DFT results

Compound	Symmetry	Functional	Remark	Result
orthorhombic Ca₂CuSn₆ intermetallic	Amm2, orthorhombic	DFT-r2SCAN	-	electric field gradient (EFG) Vzz at copper nuclei -2.30 ×10²¹ V/m²; asymmetry parameter of the electric field gradient at Cu 0.11; Cu quadrupolar coupling constant CQ (absolute value) 12.2 MHz; highest NQR transition frequency for Cu 6.13 MHz
tetragonal magnesium cobalt silicide MgCo₄Si₆	I4̄2m, tetragonal	DFT-r2SCAN	-	mean net atomic charge of Mg from Bader analysis 1.64 e; mean net atomic charge of Co from Bader analysis -1.00 e; mean net atomic charge of Si from Bader analysis 0.39 e
monoclinic FrAlF₄·2H₂O	C2/c, monoclinic	r2SCAN shifted to the HSE06 gap	-	refractive index along the b axis at 589 nm 1.46; principal refractive index at 589 nm (axis nearly normal to the ab plane) 1.47; index of refraction at 9° to the a-axis for a wavelength of 589 nm 1.47
tetragonal LaRhCuGaSn	P4/nmm, tetragonal	DFT-r2SCAN	-	ρλ product along the least favorable axis 41.5 ×10⁻¹⁶ Ω m²
orthorhombic PdSn₃ intermetallic	Cmcm, orthorhombic	DFT-r2SCAN	-	Fermi-level DOS projected onto Pd 4d orbitals (per eV per Pd atom) 0.23; Fermi-level DOS projected onto Sn 5s orbitals (per eV per Sn atom) 0.10; Fermi-level DOS projected onto Sn 5p orbitals (per eV per Sn atom) 0.37
monoclinic lithium silver chloride LiAg₄Cl₇	Cm, monoclinic	DFT-r2SCAN	-	Fermi-level DOS projected onto Ag 4d orbitals (per eV per Ag atom) 0.71; Fermi-level DOS projected onto Cl 3p orbitals (per eV per Cl atom) 0.54
orthorhombic HfPd₂Cu intermetallic	Pmmn, orthorhombic	DFT-r2SCAN	-	absorptive part of the interband relative permittivity at 0.5 eV 27; absorptive part of the interband relative permittivity at 0.75 eV 25; absorptive part of the interband relative permittivity at 1 eV 21; absorptive part of the interband relative permittivity at 1.25 eV 16; absorptive part of the interband relative permittivity at 1.5 eV 15; absorptive part of the interband relative permittivity at 2 eV 17
monoclinic potassium lithium protactinium sulfide K₂LiPaS₄	P2/m, monoclinic	r2SCAN+rVV10	-	3p-projected electron count per K site in the occupied bands 6.0; potassium 3p band centre (filled states only, valence band top at zero) -12.86 eV; 6d-projected electron count per Pa site in the occupied bands 2.8; 5f-projected electron count per Pa site in the occupied bands 1.7; protactinium 5f band centre (filled states only, valence band top at zero) -0.94 eV; 3p-projected electron count per S site in the occupied bands 4.7
YMoGe3	P63/mmc	DFT-r2SCAN	-	mean interband ε″ (800–2500 nm) 29
monoclinic hafnium sulfide Hf₄S	P2/c, monoclinic	DFT-r2SCAN	-	lightness in the CIE L*a*b* color space 78; CIELAB a* (+ red, − green) -2; yellowness (b*) 4; C* (CIELAB color) 5
monoclinic cadmium iron bromide CdFe₂Br₈	C2/m, monoclinic	r2SCAN+U+rVV10	-	electron mass parallel to the b-axis 13 mₑ; electron effective mass along [001] 18 mₑ
tetragonal barium cobalt germanide BaCo₂Ge₂	I4/mmm, tetragonal	DFT-r2SCAN	-	Drude plasma frequency 2.39 eV; RMS Fermi velocity 3.91 ×10⁵ m/s; product of resistivity and mean free path 34.8 ×10⁻¹⁶ Ω m²; ħω_p,min 2.01 eV; maximum plasma frequency 3.01 eV; resistivity × MFP along the best axis 23.3 ×10⁻¹⁶ Ω m²
La4PS3	I4/mmm	r2SCAN+rVV10	-	mean net atomic charge of La from Bader analysis 1.62 e; mean net atomic charge of P from Bader analysis -1.88 e; mean net atomic charge of S from Bader analysis -1.53 e
tetragonal Fe₄RuRh₁₅ intermetallic	P4/mmm, tetragonal	DFT-r2SCAN	-	mean net atomic charge of Fe from Bader analysis 0.78 e; mean net atomic charge of Ru from Bader analysis 0.25 e; mean net atomic charge of Rh from Bader analysis -0.22 e
trigonal thallium manganese vanadium fluoride Tl₃Mn₂VF₉	P3̄m1, trigonal	r2SCAN+U	-	electron effective mass m* 0.47 mₑ
monoclinic CsRbGeS₃	C2/m, monoclinic	r2SCAN+rVV10	-	effective mass of electrons at an angle of 16° to [101] 0.97 mₑ; electron mass parallel to the b-axis 1.3 mₑ; effective mass of electrons at an angle of 6° to [101̄] 3.4 mₑ
hexagonal Nb₄GeC₂Sb	P6̄m2, hexagonal	DFT-r2SCAN	-	optical reflectivity R at 450 nm 52 %; optical reflectivity R at 550 nm 49 %; optical reflectivity R at 633 nm 56 %; optical reflectivity R at 650 nm 56 %
trigonal copper indium chromium oxide Cu₂InCrO₄	P3̄m1, trigonal	r2SCAN+U	-	ΔE_hull 56 meV/atom; crystal density 6.04 g/cm3
triclinic copper rhenium fluoride CuReF₆	P1̄, triclinic	r2SCAN shifted to the HSE06 gap	-	refractive index at 589 nm normal to the ac plane 1.69; index of refraction at 38° to the a-axis for a wavelength of 589 nm 3.14; n at 589 nm along the indicatrix axis 39° from the crystallographic c axis 3.94
monoclinic strontium selenide SrSe₂	C2/c, monoclinic	r2SCAN+rVV10	-	C44 28.0 GPa; C55 11.7 GPa; C66 20.8 GPa; C15 1.1 GPa; C25 4.9 GPa; C35 1.4 GPa
tetragonal lanthanum platinum gallium antimonide La₂Pt₄GaSb₃	P4̄m2, tetragonal	DFT-r2SCAN	-	Fermi-level DOS projected onto Sb 5p orbitals (per eV per Sb atom) 0.26
orthorhombic gadolinium tantalum oxide Gd₃TaO₇	Cmcm, orthorhombic	DFT-r2SCAN	-	enthalpy of formation -3.62 eV/atom
tetragonal scandium rhodium indium germanide Sc₂Rh₅InGe₂	P4/mbm, tetragonal	DFT-r2SCAN	-	absorptive part of the interband relative permittivity at 0.5 eV 61; absorptive part of the interband relative permittivity at 0.75 eV 46; absorptive part of the interband relative permittivity at 1 eV 30; absorptive part of the interband relative permittivity at 1.25 eV 28; absorptive part of the interband relative permittivity at 1.5 eV 22; absorptive part of the interband relative permittivity at 2 eV 20
hexagonal yttrium rhodium germanide YRhGe	P6̄2m, hexagonal	DFT-r2SCAN	-	4d-projected electron count per Y site in the occupied bands 2.1; mean energy of the filled yttrium 4d states measured from the Fermi level -2.47 eV; 4d-projected electron count per Rh site in the occupied bands 8.3; mean energy of the filled rhodium 4d states measured from the Fermi level -2.44 eV; 4s-projected electron count per Ge site in the occupied bands 1.3; mean energy of the filled germanium 4s states measured from the Fermi level -8.92 eV
Ba2AuZn3Sn4	P-4m2	DFT-r2SCAN	-	optical reflectivity R at 450 nm 56 %; optical reflectivity R at 550 nm 55 %; optical reflectivity R at 633 nm 52 %; optical reflectivity R at 650 nm 52 %
Pt4Au	Immm	DFT-r2SCAN	-	Drude plasma frequency 5.47 eV; RMS Fermi velocity 3.46 ×10⁵ m/s; product of resistivity and mean free path 7.02 ×10⁻¹⁶ Ω m²; ħω_p,min 4.19 eV; maximum plasma frequency 6.45 eV; resistivity × MFP along the best axis 5.23 ×10⁻¹⁶ Ω m²
trigonal cesium mercury iodide CsHgI	P3̄m1, trigonal	r2SCAN+rVV10	-	I quadrupolar coupling constant CQ (absolute value) 35.7 MHz; highest NQR transition frequency for I 10.7 MHz
tetragonal RhPd₆Cu intermetallic	P4/mmm, tetragonal	DFT-r2SCAN	-	width of the photon-energy range with hyperbolic dispersion 0.00 eV; mean interband ε″ (800–2500 nm) 68
triclinic C₇H₅BrClNO₂	P1, triclinic	DFT-HSE06	-	calculated minimum direct energy gap 4.40 eV; calculated band gap in the presence of spin-orbit coupling 4.39 eV
monoclinic Zr₃CoNi intermetallic	C2/m, monoclinic	DFT-r2SCAN	-	width of the photon-energy range with hyperbolic dispersion 0.00 eV; mean interband ε″ (800–2500 nm) 59
Mg4Cu	I4/m	DFT-r2SCAN	metallic, and in good metals electrons carry most of the heat	B/G 2.03; longitudinal acoustic velocity 5.36 km s⁻¹; speed of sound (transverse waves) 2.92 km s⁻¹; average elastic wave velocity vm 3.26 km s⁻¹; T_Debye 361 K; minimal lattice thermal conductivity (k_min) 0.86 W/m·K
Ba2InTeO6	Fm-3m	DFT-r2SCAN	-	λ_dip (reflectance) 490 nm; dip reflectivity R_dip 5 %